Calculations on Rh3F4 (P-3) (compare: mixture) with BEEF-vdW against the same mixture relaxed again yield a ΔE vs. competing-phase mixture (BEEF-vdW) of 134 meV per atom.

With BEEF-vdW against the same mixture relaxed again, we obtain for Mg5B4 (P-3m1) (compare: mixture) a ΔE vs. competing-phase mixture (BEEF-vdW) of 15 meV per atom.

Calculations on WTa2C3 (No. 164) (compare: mixture) with BEEF-vdW against the same mixture relaxed again yield a ΔE vs. competing-phase mixture (BEEF-vdW) of 143 meV per atom.

Calculations on BeCd2HgTe4 (No. 121) (compare: mixture) with BEEF-vdW against the same mixture relaxed again yield a ΔE vs. competing-phase mixture (BEEF-vdW) of 22 meV per atom.

With BEEF-vdW against the same mixture relaxed again, we obtain for FeMnSi5 (No. 63) (compare: mixture) a ΔE vs. competing-phase mixture (BEEF-vdW) of 63 meV per atom.

With BEEF-vdW against the same mixture relaxed again, we obtain for Hf4S5 (No. 8) (compare: mixture) a ΔE vs. competing-phase mixture (BEEF-vdW) of 0.0 meV per atom.

With BEEF-vdW against the same mixture, we obtain for Zr2Cd3CaNa4O10 (No. 2) (compare: mixture) a ΔE vs. competing-phase mixture (BEEF-vdW) of 25 meV per atom.